Computed values

When chalcopyrite copper gallium sulfide is calculated with LDA, the formation energy is -0.70 eV per atom. When CaC2N2S2 in C2/c is calculated with r2SCAN, the formation energy is -0.58 eV per atom.